Relaxed structures from a DFT study of the aqueous cleavage of the Si-O bond of Si(OH)2F-OH by water (helped by H3PO4); 3 further explicit waters

They can include metastable forms and fragments. Learned potentials proposed many of the starting structures.

The reactants' complex (1 F, 14 H, 11 O, 1 P and 1 Si atoms, singlet), relaxed in B3LYP-D4 in a continuum of water:
28
pbc="F F F"
O 1.304 -2.138 -0.407
Si 1.981 -1.324 0.826
O 2.944 -0.093 0.415
F 2.97 -2.404 1.494
O 0.877 -0.828 1.914
O -0.29 1.591 1.468
O -3.037 -0.024 -2.208
P -2.063 -0.323 -0.99
O -0.623 -0.573 -1.563
O -2.491 -1.482 -0.169
O -2.091 1.078 -0.304
O 1.748 2.228 -0.232
O -1.341 -2.173 2.184
O 0.704 1.326 -2.559
H 0.57 -1.679 -0.878
H 2.555 0.787 0.168
H 0.13 0.743 1.76
H -1.398 1.262 0.423
H -0.587 2.047 2.27
H -3.275 -0.807 -2.734
H -0.123 0.229 -2.003
H -1.789 -1.971 1.323
H 1.013 2.227 0.427
H 2.228 3.062 -0.112
H -1.219 -3.134 2.191
H 0.05 -1.394 2.054
H 0.15 1.996 -2.989
H 1.102 1.772 -1.768

The products' complex (1 F, 14 H, 11 O, 1 P and 1 Si atoms, singlet), relaxed in B3LYP-D4 in a continuum of water:
28
pbc="F F F"
O -2.384 1.503 0.835
Si -2.51 -0.132 0.884
O -2.033 -0.638 -0.577
F -4.066 -0.48 1.106
O -0.547 -2.776 -0.545
O -0.481 0.926 -2.254
O 3.32 -0.836 1.751
P 1.881 -0.446 1.168
O 0.828 -0.543 2.231
O 2.109 1.055 0.708
O 1.703 -1.343 -0.043
O -1.749 -0.834 2.117
O 0.035 2.502 -0.068
O 1.553 -0.487 -2.374
H -2.754 2.028 1.562
H -1.123 0.371 -1.751
H -0.416 -3.204 -1.404
H -0.253 1.642 -1.614
H -1.506 -1.502 -0.62
H 3.536 -0.411 2.599
H 0.317 -2.339 -0.333
H 1.29 1.581 0.458
H -0.746 -0.742 2.162
H -0.831 2.274 0.343
H 0.135 3.463 0.013
H 1.683 -0.833 -1.387
H 2.324 0.057 -2.61
H 0.683 0.146 -2.358

The products' complex (1 F, 14 H, 11 O, 1 P and 1 Si atoms, singlet), relaxed in B3LYP-D4 in a continuum of water:
28
pbc="F F F"
O -2.703 -0.44 0.769
Si -2.827 -0.839 -0.794
O -1.601 -1.732 -1.363
F -2.856 0.576 -1.57
O -1.468 -2.103 2.331
O 3.91 1.485 -1.054
O 3.023 -0.541 0.407
P 1.47 -0.51 0.638
O 1.044 -1.682 1.44
O 1.21 0.896 1.275
O 0.752 -0.526 -0.768
O -4.235 -1.603 -1.064
O -1.198 1.77 1.404
O 1.436 1.387 -2.317
H -2.274 -1.098 1.41
H 4.127 2.276 -0.534
H -0.526 -1.956 2.056
H 4.701 1.303 -1.588
H -0.692 -1.389 -1.19
H 3.402 0.222 -0.126
H -1.509 -1.853 3.266
H 0.238 1.222 1.337
H -4.42 -1.981 -1.938
H -1.812 1.023 1.207
H -1.427 2.066 2.298
H 0.973 0.255 -1.402
H 2.335 1.573 -1.959
H 0.926 2.2 -2.171

An intermediate (1 F, 14 H, 11 O, 1 P and 1 Si atoms, singlet), relaxed in B3LYP-D4 in a continuum of water:
28
pbc="F F F"
O 2.301 0.656 0.457
Si 2.237 0.179 -1.122
O 0.855 0.607 -1.982
F 3.105 1.52 -1.653
O 3.282 -0.932 -1.767
O 1.172 -0.697 2.519
O -3.354 -0.055 0.533
P -1.834 0.236 0.363
O -1.633 0.615 -1.151
O -1.655 1.514 1.24
O -0.935 -0.899 0.755
O -4.263 -2.289 -0.377
O 0.598 2.72 1.069
O 1.247 -1.389 -0.559
H 1.96 0.076 1.186
H 0.959 1.417 -2.507
H 4.024 -0.543 -2.254
H 1.045 -0.064 3.243
H -4.175 -2.352 -1.343
H 0.298 -0.758 2.073
H -0.68 0.588 -1.484
H -0.743 1.988 1.191
H -3.69 -0.944 0.161
H -3.761 -3.046 -0.032
H 0.872 3.125 1.906
H 1.289 2.042 0.864
H 0.363 -1.247 -0.089
H 1.115 -2.069 -1.239

An intermediate (1 F, 14 H, 11 O, 1 P and 1 Si atoms, singlet), relaxed in B3LYP-D4 in a continuum of water:
28
pbc="F F F"
O 0.495 -0.077 2.21
Si -0.482 -1.242 1.48
O -1.878 -0.132 1.644
F 0.903 -2.242 1.341
O -0.659 -1.228 -0.2
O 2.749 0.756 1.04
O -1.702 2.016 0.462
P -1.413 1.957 -1.061
O -2.395 2.972 -1.78
O -1.826 0.537 -1.576
O -0.024 2.358 -1.439
O -1.306 -2.396 2.365
O 1.437 -1.679 -1.942
O 2.023 0.838 -1.379
H 0.024 0.71 2.523
H -2.745 -0.537 1.499
H 0.093 -1.576 -0.727
H 2.346 0.801 -0.388
H 1.954 0.404 1.527
H -1.817 1.07 0.989
H -3.336 2.869 -1.551
H -1.386 -0.23 -1.037
H -0.817 -3.223 2.478
H 2.174 -2.283 -1.757
H 1.166 -1.872 -2.854
H 1.788 -0.103 -1.647
H 1.175 1.42 -1.412
H 3.459 0.113 1.19

An intermediate (1 F, 14 H, 11 O, 1 P and 1 Si atoms, singlet), relaxed in B3LYP-D4 in a continuum of water:
28
pbc="F F F"
O 1.175 -1.526 -1.695
Si 0.582 -0.045 -2.235
O -0.522 0.063 -3.47
F 1.918 0.175 -3.27
O -0.867 -0.356 -1.131
O 0.767 1.826 1.338
O 0.821 -2.498 3.124
P 0.771 -1.57 1.848
O 1.599 -2.353 0.766
O -0.605 -1.253 1.349
O 1.562 -0.328 2.331
O 0.937 1.324 -1.339
O -2.618 1.502 -0.688
O -1.858 1.137 1.903
H 1.994 -1.789 -2.143
H -0.131 0.272 -4.331
H -1.55 0.392 -1.045
H 1.253 0.597 1.915
H -0.186 1.804 1.58
H 0.461 -3.394 3.002
H 1.421 -2.057 -0.183
H -0.734 -0.72 -0.207
H 1.702 1.821 -1.664
H 0.787 1.673 0.36
H -2.333 2.377 -0.995
H -2.473 1.507 0.29
H -1.518 0.213 1.855
H -2.355 1.207 2.732
